| formula | symmetry | case | theory | remark | valence band maximum below the vacuum level [eV] |
|---|---|---|---|---|---|
| monoclinic magnesium silver indium selenide Mg₂AgInSe₄ | Cm | (010) facet, slab thickness = 10.6 Å | HISS | - | 6.33 |
| NaBGeO4 | I-4 | (100) surface, 12.1 Å film | HSE06 hybrid DFT | - | 7.57 |
| InGaAlP3 | Cmc21 | (110) surface, 11.6 Å film | HISS | - | 6.14 |
| rhombohedral Pb₄SnSeTe₄ | R3̄m | (112̄0) facet, slab thickness = 4.5 Å | r2SCAN meta-GGA | - | 4.83 |
| monoclinic lithium barium niobium nitride Li₃Ba₂NbN₄ | C2/c | (001) facet, slab thickness = 4.8 Å | HISS+SOC | - | 3.03 |
| monoclinic niobium rhenium selenide Nb₃ReSe₈ | Cm | ultrathin sheet, 1-layer | mBEEF | - | 5.80 |
| hexagonal YAlCO | P6₃mc | (112̄0) facet, slab thickness = 3.4 Å | r²SCAN+D3(BJ) | - | 3.60 |
| SrSnS2 | Pmn21 | (100) surface, 10.4 Å film | DFT (PBEsol) | - | 3.85 |
| Cd3HgZnS5 | R3m | (11-20) surface, 8.1 Å film | r2SCAN meta-GGA | - | 6.16 |
| YBiO4 | C2/c | (010) surface, 11.0 Å film | r²SCAN+D3(BJ) | - | 7.37 |
| Rb2LiAlH6 | Fm-3m | (110) surface, 5.6 Å film | DFT-LDA | - | 3.95 |
| monoclinic ordered Hf₀.₄Zr₀.₆Se₂ | C2/m | ultrathin sheet, 2-layer | N12-SX | - | 5.98 |
| monoclinic strontium silver chromium telluride SrAgCrTe₃ | P2₁/m | (010) facet, slab thickness = 8.4 Å | TASK | - | 4.54 |
| tetragonal copper zinc iodide Cu₂ZnI₄ | I4̄2m | (101) facet, slab thickness = 5.3 Å | sX-LDA | - | 6.78 |
| tetragonal beryllium phosphide BeP₂ | P4₁2₁2 | (001) facet, slab thickness = 4.2 Å | HSE06 hybrid DFT | - | 5.90 |
| rhombohedral Y₂GeCl₂ | R3̄m | ultrathin sheet, 1-layer | rVV10 | - | 4.42 |
| trigonal MgCd₂STe₂ | P3m1 | (112̄0) facet, slab thickness = 8.8 Å | DFT (PBEsol) | - | 5.67 |
| trigonal chromium indium chloride Cr₂InCl₆ | P3̄1m | (112̄0) facet, slab thickness = 12.4 Å | DFT-LDA | - | 5.67 |
| orthorhombic potassium thallium bromide K₂TlBr₃ | Immm | (010) facet, slab thickness = 16.3 Å | DFT-LDA | - | 5.82 |
| Ag2CuInS4 | I-4 | (100) surface, 5.6 Å film | DFT-LDA | - | 5.56 |
| tantalum molybdenum rhenium selenide TaMoReSe₆ | - | ultrathin sheet | HSE06 hybrid DFT | - | 5.50 |
| cobalt chloride CoCl₃ | - | ultrathin sheet | HSE06 hybrid DFT | - | 8.36 |
| monoclinic NaPSe₃ | C2/m | (010) facet, slab thickness = 11.5 Å | GAM | - | 4.37 |
| ScOCl | - | I_Cl defect in a sheet, 1 out of 8 | DFT-LDA | doubtful | 7.27 |
| Rb4KF5 | I4/mmm | (100) surface, 5.9 Å film | HISS+SOC | - | 7.40 |
| tetragonal lead cadmium sulfide Pb₄CdS₅ | I4 | (110) facet, slab thickness = 19.4 Å | r2SCAN meta-GGA | - | 4.64 |
| monoclinic Pb₃Sn₃SeTe₅ | P2/m | (110) facet, slab thickness = 7.7 Å | r2SCAN meta-GGA | - | 4.90 |
| BeGeN₂ | - | slab model of the (110) surface, ca. 7 Å thick, in the ordered crystal's own setting, outermost Be sites occupied by Cd | r2SCAN meta-GGA | - | 4.18 |
| monoclinic K₂S₂O₅ | P2₁/m | (010) facet, slab thickness = 12.3 Å | r2SCAN meta-GGA | - | 5.82 |
| cesium manganese bromide Cs₂MnBr₆ | - | slab model of the (111) surface, thickness ≈ 12 Å, indices referred to the ordered cell | N12-SX | - | 6.54 |
| monoclinic SrSO₃ | P2₁/m | (010) facet, slab thickness = 7.9 Å | r2SCAN meta-GGA | - | 5.92 |
| tetragonal BaAgSF | P4/nmm | (100) facet, slab thickness = 16.8 Å | AM05 | - | 3.80 |